Calculated properties

Q: What does DFT-HSE06 give for a Co_Pt center in SrPt2GaAl (space group I-4m2) (1 in every 10 substituted)?
A: The near-Fermi-level density of states (DOS, window half-width ≈ 0.4 eV) is 0.407 states/eV per atom.

Q: What does DFT-HSE06 give for a (100) slab of Au2Ag3Zn6 (space group C2/m) (12.5 Å thick film) (remark: doubtful: the k-mesh, or the interpolation on it, may be too coarse)?
A: The work function φ is 4.37 eV.

Task: estimate the r²SCAN+D3(BJ)-ATM result for a neutral Zn_Cu center (site 2 of 2) in Cu4ZnAl3 (space group Pmma) (32-atom supercell, elemental reference states).
Answer: defect formation enthalpy ΔH_f 0.76 eV

Task: estimate the r²SCAN+rVV10 result for Pb substituting for Ge in Sc4GeS2 (space group P21/m) (1 in 4).
Answer: substitution energy E_sub 0.87 eV

Task: estimate the PET-MAD-S 1.6 (machine-learned potential) result for Sc substituting for Zr in ZrTa3C4 (space group Pmmm) (1 in 4).
Answer: substitution energy E_sub -0.12 eV

Task: estimate the r²SCAN+rVV10 result for a Sb_Ca center (site 2 of 3) in ordered Sr0.25Ca0.75HfO3 (space group Pm) (1 in every 6 substituted).
Answer: substitution energy E_sub 6.60 eV

Task: estimate the DFT-PBEsol result for a (110) film of MgZrAg (ca. 12 Å thick, in the ordered crystal's own setting, outermost Ag sites occupied by Cu).
Answer: work function φ 3.96 eV

Q: What does DFT-PBEsol give for In6GaN7 (space group R-3)?
A: The elastic stiffness constant C44 is 95.92 GPa and the Poisson's ratio (Voigt–Reuss–Hill average) is 0.254.

Task: estimate the rVV10 result for a neutral Mo vacancy (next to 2 Mo, 2 Nb and 4 Ti) in Ti2NbMo5 (space group I4/mmm) (32-atom cell, from the pure elements) (remark: doubtful: it includes the strain energy of another functional's geometry).
Answer: defect formation enthalpy ΔH_f 2.52 eV

Task: estimate the r²SCAN+D3(BJ) result for AlB3N2P2 (space group Cm).
Answer: median optical excitation energy 6.247 eV

Q: What does DFT-HSE06 give for Au4InGa2 (space group R-3m)?
A: The near-Fermi-level density of states (DOS, window half-width ≈ 0.2 eV) is 0.334 states/eV per atom.

Q: What does DFT-PBEsol give for NiCu5Al2 (space group Fddd)?
A: The near-Fermi-level density of states (DOS, window half-width ≈ 0.4 eV) is 0.376 states/eV per atom.